[r²SCAN+rVV10] Zr₁₂O₁₃ (space group C2), partner: Pt(111), face: (0 0 1): work of adhesion to Pt(111) (r2SCAN+rVV10) = 4.19 J/m^2, wetting ratio with the platinum (111) surface calculated using r2SCAN with the rVV10 van der Waals correction = 0.99